DFT results

amorphous Ga-Zn oxide (Ga:Zn = 1:1), Ga atom (bonded to 4 O; 3.53 Å from the defect) at interstitial H (charge -1; as a hydroxyl; nearest metals Ga at 2.3 Å, Zn at 2.5 Å, Zn at 2.8 Å, Zn at 2.9 Å and Zn at 3.0 Å); r²SCAN (remark: such values missed their lab check; a learned potential made the glass; metals trap two of the electrons, and in HSE06 such forms are almost never as stable as charge +1; includes a lasting rearrangement of the glass); ⁷¹Ga NMR quadrupolar coupling parameter C_Q: -7.8 MHz; electric-field-gradient (EFG) asymmetry η: 0.71
amorphous Ga-Zn oxide (Ga:Zn = 1:2), Ga atom (bonded to 4 O at 1.81 to 1.92 Å) (the lower in coupling of 2 such), defect-free, quenched sample 1; r²SCAN (remark: such values missed their lab check; a learned potential made the glass; the sign means little, as η is near 1); ⁷¹Ga NMR quadrupolar coupling parameter C_Q: -25.3 MHz; electric-field-gradient (EFG) asymmetry η: 0.99
amorphous InGaZnO4 of low density (4.75 g/cm³), Ga atom (bonded to 4 O at 1.78 to 1.92 Å), defect-free, quenched sample 5; LAK on r2SCAN geometries (remark: such values missed their lab check; a learned potential made the glass); ⁷¹Ga NMR quadrupolar coupling parameter C_Q: -21.6 MHz
amorphous indium gallium oxide with an atomic In:Ga ratio of 3:1, Ga atom (bonded to 5 O; 3.43 Å from the defect) at interstitial H (charge +1; as a hydroxyl; nearest metals In at 2.7 Å, In at 2.8 Å, In at 2.8 Å, In at 3.0 Å and In at 3.0 Å); r²SCAN (remark: such values missed their lab check; a learned potential made the glass; includes a lasting rearrangement of the glass; the sign means little, as η is near 1); ⁷¹Ga NMR quadrupolar coupling parameter C_Q: -15.7 MHz; electric-field-gradient (EFG) asymmetry η: 0.94
amorphous In-Ga-Zn-O (In:Ga:Zn = 1:3:6), Ga atom (bonded to 4 O at 1.84 to 1.88 Å), defect-free, melt-quenched sample 3; LAK on r2SCAN geometries (remark: such values missed their lab check; a learned potential made the glass); ⁷¹Ga NMR quadrupolar coupling parameter C_Q: 11.1 MHz
amorphous Ga2O3 (a-Ga2O3), Ga atom (bonded to 5 O; to 4 O without the defect; 3.42 Å from the defect) at an O vacancy holding one H (charge +1; as H on metal; the missing O was bonded to 3 Ga; nearest metals Ga at 1.8 Å, Ga at 2.0 Å, Ga at 2.3 Å, Ga at 3.1 Å and Ga at 3.2 Å); r²SCAN (remark: such values missed their lab check; a learned potential made the glass; the sign means little, as η is near 1); ⁷¹Ga NMR quadrupolar coupling parameter C_Q: -11.5 MHz; electric-field-gradient (EFG) asymmetry η: 0.90
amorphous In-Ga-Zn-O (In:Ga:Zn = 2:1:1), Ga atom (bonded to 4 O; 3.47 Å from the defect) at interstitial H (charge +1; as a hydroxyl; nearest metals In at 2.7 Å, In at 2.7 Å, In at 2.8 Å, In at 3.2 Å and Ga at 3.4 Å); HSE06 on r2SCAN geometries (remark: such values missed their lab check; a learned potential made the glass); ⁷¹Ga NMR quadrupolar coupling parameter C_Q: 20.7 MHz
amorphous In-Ga-Zn oxide (In:Ga:Zn = 4:2:3), Ga atom (bonded to 5 O at 1.85 to 2.23 Å), defect-free, quenched sample 6; LAK on r2SCAN geometries (remark: such values missed their lab check; a learned potential made the glass; the sign means little, as η is near 1); ⁷¹Ga NMR quadrupolar coupling parameter C_Q: 10.5 MHz
amorphous indium gallium oxide with an atomic In:Ga ratio of 1:1, Ga atom (bonded to 4 O; 2.99 Å from the defect) at an O vacancy holding one H (charge +1; as H on metal; the missing O was bonded to 1 In and 2 Ga; nearest metals Ga at 1.8 Å, In at 2.0 Å, Ga at 2.7 Å, Ga at 3.0 Å and In at 3.2 Å); HSE06 on r2SCAN geometries (remark: such values missed their lab check; a learned potential made the glass); ⁷¹Ga NMR quadrupolar coupling parameter C_Q: 9.9 MHz
amorphous In-Ga-Zn oxide (In:Ga:Zn = 1:3:2), Ga atom (bonded to 4 O; 3.29 Å from the defect) at an O vacancy holding one H (charge -1; as H on metal; the missing O was bonded to 2 In and 1 Ga; nearest metals Ga at 1.8 Å, In at 1.8 Å, In at 2.0 Å, Ga at 3.2 Å and Ga at 3.2 Å); HSE06 on r2SCAN geometries (remark: such values missed their lab check; a learned potential made the glass; it may ionize in a larger cell; metals trap two of the electrons, and in HSE06 such forms are almost never as stable as charge +1); ⁷¹Ga NMR quadrupolar coupling parameter C_Q: 23.4 MHz
amorphous In-Ga-Zn-O (In:Ga:Zn = 1:4:1), Ga atom (bonded to 5 O; 3.65 Å from the defect) at an O vacancy holding one H (charge -1; as H on metal; the missing O was bonded to 1 In and 2 Ga; nearest metals Ga at 1.5 Å, In at 1.6 Å, Ga at 2.3 Å, Ga at 3.3 Å and Zn at 3.6 Å); r²SCAN (remark: such values missed their lab check; a learned potential made the glass; metals trap two of the electrons, and in HSE06 such forms are almost never as stable as charge +1); ⁷¹Ga NMR quadrupolar coupling parameter C_Q: 23.7 MHz; electric-field-gradient (EFG) asymmetry η: 0.27
amorphous gallium zinc oxide with an atomic Ga:Zn ratio of 2:1, Ga atom (bonded to 5 O; 3.54 Å from the defect) at an O vacancy holding one H (charge -1; as H on metal; the missing O was bonded to 2 Ga and 1 Zn; nearest metals Ga at 1.3 Å, Ga at 2.0 Å, Zn at 2.1 Å, Ga at 3.1 Å and Ga at 3.3 Å); HSE06 on r2SCAN geometries (remark: such values missed their lab check; a learned potential made the glass; metals trap two of the electrons, and in HSE06 such forms are almost never as stable as charge +1); ⁷¹Ga NMR quadrupolar coupling parameter C_Q: -6.5 MHz
amorphous In-Ga-Zn-O (In:Ga:Zn = 2:2:1), Ga atom (bonded to 4 O at 1.82 to 1.89 Å), defect-free, melt-quenched sample 6; LAK on r2SCAN geometries (remark: such values missed their lab check; a learned potential made the glass); ⁷¹Ga NMR quadrupolar coupling parameter C_Q: 12.7 MHz
amorphous gallium zinc oxide with an atomic Ga:Zn ratio of 5:1, Ga atom (bonded to 5 O at 1.88 to 1.95 Å), defect-free, melt-quenched sample 2; r2SCAN with semicore states (remark: such values missed their lab check; a learned potential made the glass); ⁷¹Ga NMR quadrupolar coupling parameter C_Q: 18.9 MHz
amorphous In-Ga-Zn-O (In:Ga:Zn = 3:1:2), Ga atom (bonded to 4 O; 2.79 Å from the defect) at an O vacancy holding two H (charge 0; as two H on metals; the missing O was bonded to 2 In, 1 Ga and 1 Zn; nearest metals In at 2.1 Å, In at 2.1 Å, Ga at 2.3 Å, Zn at 2.8 Å and Ga at 3.3 Å); LAK on r2SCAN geometries (remark: such values missed their lab check; a learned potential made the glass; includes a lasting rearrangement of the glass); ⁷¹Ga NMR quadrupolar coupling parameter C_Q: -19.2 MHz
amorphous In-Ga oxide (In:Ga = 1:2), Ga atom (bonded to 5 O; to 6 O without the defect; 2.16 Å from the defect) at an O vacancy holding one H (charge -1; as H on metal; the missing O was bonded to 4 Ga; nearest metals Ga at 1.7 Å, Ga at 2.0 Å, Ga at 2.2 Å, Ga at 2.2 Å and Ga at 3.3 Å); HSE06 on r2SCAN geometries (remark: such values missed their lab check; a learned potential made the glass; it may ionize in a larger cell; metals trap two of the electrons, and in HSE06 such forms are almost never as stable as charge +1); ⁷¹Ga NMR quadrupolar coupling parameter C_Q: -19.2 MHz
amorphous In-Ga-Zn oxide (In:Ga:Zn = 3:2:1), Ga atom (bonded to 5 O; 3.93 Å from the defect) at an O vacancy (charge +2; the missing O was bonded to 4 In; nearest metals In at 2.4 Å, In at 2.6 Å, In at 2.6 Å, In at 2.7 Å and Ga at 3.8 Å); r²SCAN (remark: such values missed their lab check; a learned potential made the glass); ⁷¹Ga NMR quadrupolar coupling parameter C_Q: -6.5 MHz; electric-field-gradient (EFG) asymmetry η: 0.72
amorphous In-Ga-Zn oxide (In:Ga:Zn = 1:1:4), Ga atom (bonded to 4 O; 3.26 Å from the defect) at an O vacancy holding two H (charge 0; as two H on metals; the missing O was bonded to 1 Ga and 2 Zn; nearest metals Zn at 1.8 Å, Zn at 1.9 Å, Ga at 2.4 Å, Zn at 3.3 Å and Ga at 3.3 Å); HSE06 on r2SCAN geometries (remark: such values missed their lab check; a learned potential made the glass); ⁷¹Ga NMR quadrupolar coupling parameter C_Q: -8.8 MHz
amorphous In-Ga-Zn-O (In:Ga:Zn = 5:1:3), Ga atom (bonded to 4 O; 3.58 Å from the defect) at an O vacancy (charge 0; the missing O was bonded to 1 Ga and 2 Zn; nearest metals Ga at 1.6 Å, Zn at 1.7 Å, Zn at 1.8 Å, In at 3.0 Å and Ga at 3.4 Å); HSE06 on r2SCAN geometries (remark: such values missed their lab check; a learned potential made the glass); ⁷¹Ga NMR quadrupolar coupling parameter C_Q: 17.1 MHz
amorphous In-Ga oxide (In:Ga = 2:1), Ga atom (bonded to 6 O at 1.90 to 2.14 Å), defect-free, quenched sample 2; r2SCAN with semicore states (remark: such values missed their lab check; a learned potential made the glass); ⁷¹Ga NMR quadrupolar coupling parameter C_Q: 25.2 MHz
amorphous In-Ga-Zn oxide (In:Ga:Zn = 2:3:1), Ga atom (neighbours O at 1.87, 1.89, 1.91, 1.93 and 2.00 Å; nearest metal Ga at 2.84 Å; 2.24 Å from the defect) at an O vacancy (charge +2; the missing O was bonded to 1 In and 2 Ga; nearest metals In at 2.2 Å, Ga at 2.2 Å, Ga at 2.3 Å, In at 3.4 Å and Zn at 3.4 Å); LAK on r2SCAN geometries (remark: such values missed their lab check; a learned potential made the glass); ⁷¹Ga NMR quadrupolar coupling parameter C_Q: 17.9 MHz; electric-field-gradient (EFG) asymmetry η: 0.35
amorphous indium gallium oxide with an atomic In:Ga ratio of 1:5, Ga atom (bonded to 4 O; 3.39 Å from the defect) at an O vacancy (charge +2; the missing O was bonded to 3 Ga; nearest metals Ga at 2.1 Å, Ga at 2.6 Å, Ga at 2.7 Å, Ga at 3.1 Å and Ga at 3.4 Å); LAK on r2SCAN geometries (remark: such values missed their lab check; a learned potential made the glass; includes a lasting rearrangement of the glass); ⁷¹Ga NMR quadrupolar coupling parameter C_Q: 15.5 MHz
amorphous In-Ga-Zn-O (In:Ga:Zn = 1:2:1), Ga atom (bonded to 4 O; to 5 O without the defect; 2.36 Å from the defect) at an O vacancy (charge +2; the missing O was bonded to 1 In, 2 Ga and 1 Zn; nearest metals Ga at 2.4 Å, Zn at 2.5 Å, In at 2.5 Å, Ga at 2.8 Å and Ga at 3.6 Å); HSE06 on r2SCAN geometries (remark: such values missed their lab check; a learned potential made the glass); ⁷¹Ga NMR quadrupolar coupling parameter C_Q: 15.2 MHz
amorphous In-Ga-Zn-O (In:Ga:Zn = 3:1:1), Ga atom (bonded to 4 O; 3.40 Å from the defect) at interstitial H (charge +1; as a hydroxyl; nearest metals Ga at 2.6 Å, In at 2.6 Å, In at 2.6 Å, In at 3.0 Å and Zn at 3.2 Å); LAK on r2SCAN geometries (remark: such values missed their lab check; a learned potential made the glass); ⁷¹Ga NMR quadrupolar coupling parameter C_Q: 25.3 MHz